DFT results

SiO2(101) (α-cristobalite) with 4.9 F nm⁻², ligand transfer F* + AlCl2(CH3) → Cl* + AlFCl(CH3), which hands Cl to a top Si atom (originally bonded to 3 O and 1 F), 1.63 nm² cell; HSE06-D3(BJ)//r2SCAN+rVV10 (remark: not checked against measurements); pre-reaction adsorption energy, negative for a bound state -0.69 eV; reaction energy from the separated reactants to the separated products 0.25 eV; ΔE from separated reactants to adsorbed products, prior to desorption -0.01 eV; energy change on desorption of the gaseous product 0.26 eV
Si(111), with one H on each top Si atom, etch step (*Si)GeHCl2 + HCl(g) → *SiH + GeHCl3(g) (HCl breaking the last Ge-Si back bond), 1.15 nm² cell; HSE06-D3(BJ)//r2SCAN+rVV10 (remark: not checked against measurements); pre-reaction adsorption energy (negative = favorable) -0.27 eV; reaction energy from separated reactants to separated products 0.20 eV; reaction energy before product desorption (relative to isolated reactants) -0.19 eV; E_des of the gaseous product 0.39 eV
β-Si3N4(0001) with 6.0 NH2 and 6.0 NH per nm², etch step (*N)2(*NH)TiF + H2O(g) → (*N)2TiF(OH)···*NH2 (H2O adding across the Ti-N back bond (to *NH); Ti in place of the reacting Si atom), 1.50 nm² cell; HSE06-D3(BJ)//r2SCAN+rVV10 with a ωB97M-V cluster correction (remark: not checked against measurements); pre-reaction adsorption energy (negative = favorable) -0.50 eV; energy of the product state with respect to the non-interacting reactants -0.40 eV
4H-polytype SiC, (0001) surface with bilayer steps, remaining dangling bonds terminated by H, reaction SiHCl3(g) → SiCl3* + H* (dissociative adsorption; SiCl3 goes to the Si atom and H to the C atom) at an atom of a step's edge and a top atom bonded to it (bare C and bare Si), 2.62 nm² cell; r2SCAN+rVV10 (remark: not checked against measurements); adsorption energy prior to reaction, negative for binding -0.63 eV; overall reaction energy, from the separated reactants to the product -2.89 eV
clean W(110) slab, etch step HF(g) → F (on 1 W) + H (on 2 W) (HF breaking its H-F bond), 1.13 nm² cell; rev-vdW-DF2//r2SCAN+rVV10 (remark: not checked against measurements); pre-reaction adsorption energy, negative for a bound state -0.30 eV; reaction energy ΔEr from the isolated reactants to the product -1.80 eV
Cl-terminated Ge(001)-(2×1), reaction SiH3(g) + Cl* → SiH3Cl(g) (abstraction by a radical) at a surface Ge atom, 2.56 nm² cell; HSE06-D3(BJ)//r2SCAN+rVV10 (remark: not checked against measurements; an electron probably moves on adsorption; its electronic state is in doubt; the surface has already gained unpaired spins); adsorption energy prior to reaction, negative for binding -0.78 eV
bare a-HfO2, etch step Cl2(g) → Cl (on 1 Hf and 1 O) + Cl (on 1 Hf) (Cl2 breaking its Cl-Cl bond), 1.19 nm² cell; ωB97M-V//r2SCAN+rVV10 (remark: not checked against measurements; one patch of a glass that a learned potential made); pre-reaction adsorption energy, negative for a bound state -0.62 eV; reaction energy ΔEr from the isolated reactants to the product -1.55 eV
otherwise clean GaP(001) with the (2×4) mixed-dimer reconstruction, reaction H2(g) + CH3* → H* + CH4(g) (exchange with a surface group; the molecule's H atom bonds to the surface group's C atom, and the rest of the molecule stays on the surface) at a surface Ga atom, a neighbouring P bears H, 2.36 nm² cell; RPBE//r2SCAN+rVV10 (remark: not checked against measurements); adsorption energy prior to reaction, negative for binding 0.04 eV; reaction energy from separated reactants to separated products -0.48 eV; energy of the adsorbed products relative to the separated reactants, before desorption -0.42 eV; ΔE_des of the gaseous product -0.06 eV
hydroxyl-covered α-Al2O3(0001) surface bearing 15.3 bridging OH groups nm⁻², reaction O-H* + Si(nPr)Cl3 → O-Si(nPr)Cl2* + HCl (first ligand exchange), 1.37 nm² cell; RPBE//r2SCAN+rVV10 (remark: not checked against measurements); adsorption energy prior to reaction, negative for binding 0.33 eV; reaction energy from separated reactants to separated products 0.96 eV; reaction energy from separated reactants to separated products, best site found 0.79 eV; energy of the adsorbed products relative to the separated reactants, before desorption 1.00 eV; ΔE_des of the gaseous product -0.03 eV
clean GaN(0001)-(2×2) surface with Ga adatoms, reaction AlCl3(g) → AlCl2* + Cl* (dissociative adsorption; AlCl2 goes to the Ga adatom and Cl to the Ga rest atom) at an adatom and the nearest rest atom (bare Ga and bare Ga), 1.05 nm² cell; rev-vdW-DF2//r2SCAN+rVV10 (remark: not checked against measurements); adsorption energy prior to reaction, negative for binding -2.19 eV
MgCl2 (10-14), ligand transfer Cl* + HCOOH → HCOO* + HCl, which hands HCOO to a top Mg atom (originally bonded to 5 Cl), 1.56 nm² cell; RPBE//r2SCAN+rVV10 (remark: not checked against measurements); pre-reaction adsorption energy, negative for a bound state -0.52 eV; reaction energy from the separated reactants to the separated products 0.12 eV; ΔE from separated reactants to adsorbed products, prior to desorption 0.28 eV; energy change on desorption of the gaseous product -0.17 eV; ΔE_rxn (separated reactants → separated products, lowest-energy surface configuration found) 0.14 eV
monolayer MoSe2, etch step Cl2(g) → Cl (held as an anion, near the surface but with no covalent bond to it) + Cl (on 1 Se) (Cl2 breaking its Cl-Cl bond), 1.51 nm² cell; RPBE//r2SCAN+rVV10 (remark: not checked against measurements); pre-reaction adsorption energy, negative for a bound state -0.01 eV; reaction energy ΔEr from the isolated reactants to the product 1.03 eV
H-terminated Si(001)-(2×1) apart from the reaction site, with one Ge atom in the nearest equivalent top-layer site not bonded to the reaction site, reaction SiHCl3(g) → SiHCl2* + Cl* (dissociative adsorption) at the two atoms of one dimer (bare Si and bare Si), 2.36 nm² cell; r2SCAN+rVV10 (remark: not checked against measurements); adsorption energy prior to reaction, negative for binding -0.37 eV; overall reaction energy, from the separated reactants to the product -2.42 eV
clean Si0.75Ge0.25(001)-2×1, strained to the lattice of Si (−1.0%), reaction Si2H6(g) → Si2H5* + H* (dissociative adsorption) at the two atoms of one dimer (bare Ge and bare Ge), 2.36 nm² cell; RPBE//r2SCAN+rVV10 (remark: not checked against measurements; one random arrangement of the alloy); adsorption energy prior to reaction, negative for binding 0.11 eV; overall reaction energy, from the separated reactants to the product -0.80 eV
otherwise hydrogen-terminated GaN(0001) surface with one substitutional scandium atom on the nearest same-sublattice top-layer site not bonded to the reaction site, reaction NH3(g) + CH3* → NH2* + CH4(g) (exchange with a surface group; the molecule's H atom bonds to the surface group's C atom, and the rest of the molecule stays on the surface) at a surface Ga atom, H on three top atoms in four, a neighbouring Ga bears H, 1.05 nm² cell; ωB97M-V//r2SCAN+rVV10 (remark: not checked against measurements; the surface rearranged as it relaxed); adsorption energy prior to reaction, negative for binding -1.19 eV; reaction energy from separated reactants to separated products 0.12 eV; energy of the adsorbed products relative to the separated reactants, before desorption 0.21 eV